With r²SCAN, we obtain for a neutral Si-on-Pt antisite in PtNi3Si4 [R3] (32-atom cell) an average outward breathing displacement of the defect's nearest neighbours of 0.022 angstrom and a max. displacement of host atoms of 0.336 angstrom.

With GGA-PBEsol, we obtain for a (111) film of Cu (about 10 Å thick) an electronic density of states near the Fermi level (within about 0.2 eV) of 0.329 states/eV per atom.

With r²SCAN, we obtain for the (10-10) surface of AuCu3Sn4 [P-3m1] (10.8 Å film) a theoretical bandgap energy of 0.00 eV.

With GGA-PBE, we obtain for SnGeO4 [P21212] a formation energy of -1.56 eV/atom.

Calculations on BaCdPF(100) [#129] (10.9 Å thick film) with r2SCAN+D3(BJ) yield an ionisation energy of 3.74 eV.

With GGA-PBEsol, we obtain for MnZnS2 (manganese zinc sulfide) [#156] (remark: not the ground state) a largest atomic spin magnetic moment of 4.165 Bohr magnetons.

Calculations on a (110) slab of chromium tetraboride (CrB4) [#71] (7.2 Å thick film) with r2SCAN+rVV10 (remark: doubtful) yield a surface energy γ of 2.79 J m-2.

Calculations on the (100) surface of Pb6S3SeTe2 [C2/m] (13.2 Å film) with GGA-PBE yield an ionisation energy of 4.68 eV.

Calculations on a (010) slab of HfTa2Nb2C5 (hafnium tantalum niobium carbide) [#8] (4.5 Å thick film) with GGA-PBEsol yield an electronic density of states near the Fermi level (within about 0.2 eV) of 0.334 states/eV per atom.

With GGA-PBEsol, we obtain for the (110) surface of D03 Fe3Ga [Fm-3m] (4.0 Å film) a mean nearest-neighbor separation of 2.393 angstrom, a z_max − z_min of the slab's atomic positions of 2.699 angstrom and a shortest interatomic contact of 2.359 angstrom.

Calculations on a neutral arsenic-on-antimony antisite defect in CuPt-ordered In2AsSb (28 atoms per supercell, pure elements as reference) with GGA-PBE (remark: doubtful: it includes the strain energy of another functional's geometry) yield an E_form of -0.54 eV.

Calculations on InGaSSe [#160] with PBE+D3(BJ) yield a lattice parameter along the a axis of 3.805 angstrom, a c-axis lattice parameter of 24.12 angstrom, a crystallographic density Dx of 4.867 g/cm3, a mean nearest-neighbor separation of 2.512 angstrom and an average spacing between adjacent layers of 8.041 angstrom.

With GGA-PBEsol, we obtain for CdZnMoWO8 [P2] a formation energy of -1.88 eV/atom.

Calculations on a neutral Li interstitial in ScIn2AlO6 [R3] (40-atom cell) with GGA-PBEsol yield a max. displacement of host atoms of 0.308 angstrom.

Calculations on FeSi-type manganese silicide(001) (9.1 Å thick film) with GGA-PBEsol yield a theoretical bandgap energy of 0.00 eV. As measured, bulk MnSi (P213) has a band gap of 0 eV (a metal, no gap).

Calculations on Sc3GaO6 (scandium gallium oxide) [#146] with MACE-MPA-0+D3(BJ) (machine-learned potential) yield a cell volume per atom of 12.0 Å³/atom.